Computed values

With DFT-r2SCAN, we obtain for Sr4PdPt2 in Cm, monoclinic a DOS(E_F) (with SOC) of 0.38 per eV per atom.
With DFT-r2SCAN, we obtain for YPd6As4 in P-6m2, hexagonal an interband ε_2 at 0.5 eV of 87, an interband ε_2 at 0.75 eV of 59, an interband ε_2 at 1 eV of 45, an interband ε_2 at 1.25 eV of 28, an interband ε_2 at 1.5 eV of 18 and an interband ε_2 at 2 eV of 13.